Simulation summary

ωB97M-V//PBE0-D3(BJ) gives the gas-phase reaction [Ta(NMe2)5]2 → 2 Ta(NMe2)5 (remark: not checked against measurements; the dimer is a loose pair) a heat of dissociation at 298 K of 29.5 kJ/mol, a reaction free energy at 298 K and 1 bar of -26 kJ/mol, a reaction free energy at 500 K and 1 bar of -68 kJ/mol and a reaction free energy at 700 K and 1 bar of -109 kJ/mol.